strontium magnesium molybdate double perovskite (P2$_{1}$/c, No. 14) (at 600 K) was studied in r2SCAN meta-GGA, where its lattice thermal conductivity equals 1.7 W m⁻¹ K⁻¹, its κ$_{L}$ (isotopically pure) equals 1.7 W m⁻¹ K⁻¹, its lattice thermal conductivity at a grain size of 100 nm equals 1.6 W m⁻¹ K⁻¹, its thermal diffusivity α (lattice only) equals 0.54 mm²/s, its C$_{V}$/V equals 3.14 MJ/(m³ K) and its specific-heat-weighted anharmonic phonon linewidth in percent of frequency equals 7.2.
tetragonal Sn$_{3}$Ge (P$\bar{4}$m2, No. 115) was studied in r2SCAN meta-GGA (remark: may be too low, without LO-TO splitting), where its largest phonon frequency in the Brillouin zone equals 218 cm^-1.
rhombohedral AcSI (R$\bar{3}$m, No. 166) was studied in r2SCAN+rVV10, where its formation enthalpy equals -2.25 eV/atom.
Within r2SCAN+rVV10, orthorhombic Na$_{4}$BaCl$_{6}$ (Cmcm, No. 63) is found to have an RMS atomic displacement (Cl, a axis, 298 K) of 0.131 angstrom, an rms displacement u$_{rms}$ of Cl along [010] at T = 298 K of 0.137 angstrom and a √⟨u_c²⟩ of Cl at 298 K of 0.132 angstrom.
orthorhombic Sr$_{2}$MgHfS$_{5}$ (Cmc2$_{1}$, No. 36) was studied in r2SCAN meta-GGA, where its ion-clamped dielectric constant equals 5.34, its phonon contribution to the static permittivity equals 17.0, its RI equals 2.31, its optical birefringence equals 0.205, its normal-incidence reflectance below the band gap equals 0.157 and its optical polarizability equals 30.0 Å³ per formula unit.
Within HSE06 with spin–orbit coupling, n-type conduction in tetragonal calcium molybdate (I4$_{1}$/amd, No. 141) is found to have a peak thermoelectric power factor per relaxation time at 300 K of 4.4 ×10¹⁰ W/(m K² s), a peak thermoelectric power factor per relaxation time at 600 K of 12 ×10¹⁰ W/(m K² s) and a peak thermoelectric power factor per relaxation time at 900 K of 19 ×10¹⁰ W/(m K² s).
Within r2SCAN+U, brownmillerite-type dicalcium ferrite is found to have a Ca RMS displacement per axis at 0 K of 0.049 angstrom, a Fe RMS displacement per axis at 0 K of 0.040 angstrom and an O RMS displacement per axis at 0 K of 0.058 angstrom.
NaGdCoWO6 (P21) was studied in r2SCAN+U and HSE06 (remark: signs depend on the cell's orientation), where its e$_{14}$ equals 0.07 C/m2, its e$_{16}$ equals 0.12 C/m2, its e$_{21}$ equals 0.65 C/m2, its e$_{22}$ equals 0.61 C/m2, its e$_{23}$ equals 0.49 C/m2 and its e$_{25}$ equals -0.16 C/m2.
Within r2SCAN+rVV10, monoclinic LaY$_{3}$Se$_{6}$ (P2$_{1}$/m, No. 11) (at 300 K) is found to have a phonon frequency at which cumulative κ$_{lat}$ reaches 50% of the total of 45 cm^-1 and a phonon frequency at which cumulative κ$_{lat}$ reaches 90% of the total of 114 cm^-1.
Holes in Na2HPO4·H2O (P-1) was studied in r2SCAN with spin–orbit coupling (remark: The holes are so heavy that they may hop rather than move in bands, which the calculation assumes), where its thermopower S with 1e+18 carriers/cm³ at 300 K equals 807 μV K⁻¹, its thermopower S with 1e+19 carriers/cm³ at 300 K equals 609 μV K⁻¹, its thermopower S with 1e+20 carriers/cm³ at 300 K equals 410 μV K⁻¹ and its thermopower S with 1e+21 carriers/cm³ at 300 K equals 209 μV K⁻¹.
monoclinic BaBi$_{2}$Ga$_{2}$O$_{7}$ (C2, No. 5) was studied in r2SCAN meta-GGA, where its phonon free energy at 50 K equals 56 meV atom⁻¹, its phonon free energy at 100 K equals 52 meV atom⁻¹, its phonon free energy at 200 K equals 37 meV atom⁻¹, its phonon free energy at 298 K equals 13 meV atom⁻¹, its phonon free energy at 600 K equals -98 meV atom⁻¹ and its phonon free energy at 1000 K equals -301 meV atom⁻¹.
Within r2SCAN meta-GGA, Ba2CuAuO4 (P4/mmm) is found to have a √⟨u_c²⟩ of O at 298 K of 0.113 angstrom and a root-mean-square displacement of oxygen perpendicular to the c axis at 298 K of 0.100 angstrom.
C8H18BrLiN2O4 (Fdd2) was studied in r2SCAN+rVV10 (remark: without LO-TO splitting), where its highest phonon wavenumber at q = 0 (without LO–TO splitting) equals 3167 cm^-1.
Within r2SCAN and HSE06, monoclinic CaN (C2/m, No. 12) is found to have a strongest IR peak position of 344 cm^-1, an integrated IR intensity (strongest peak) of 514 km/mol, a summed IR intensity ΣI_IR of 1393 km/mol and a highest polar LO phonon frequency of 523 cm^-1.
Ag2SnTe3 (Cmc21) was studied in r2SCAN with spin–orbit coupling (remark: The undoped crystal's own electrons and holes change the coefficient by 10 μV/K or more up to 10¹⁸ per cm³ at 300 K, up to 10¹⁹ at 600 K and up to 10²⁰ at 900 K, and the second set's often at heavier doping and lower temperature too. Those values, of which some even have their sign reversed, hang on the gap, and on giving electrons and holes the same relaxation time. r2SCAN usually makes a gap too narrow. HSE06 gives these bands a gap of 0.38 eV), where its intrinsic electron or hole concentration at 300 K equals 3.1e+17 cm⁻³, its intrinsic electron or hole concentration at 600 K equals 4.2e+18 cm⁻³ and its intrinsic electron or hole concentration at 900 K equals 2.2e+19 cm⁻³.
Within HSE06 with spin–orbit coupling, p-type carriers in trigonal Sr$_{2}$CaBi$_{2}$ (P$\bar{3}$m1, No. 164) is found to have a thermopower S with 1e+18 carriers/cm³ at 900 K of -27 μV K⁻¹, a thermopower S with 1e+19 carriers/cm³ at 900 K of 282 μV K⁻¹, a thermopower S with 1e+20 carriers/cm³ at 900 K of 178 μV K⁻¹ and a thermopower S with 1e+21 carriers/cm³ at 900 K of 56 μV K⁻¹.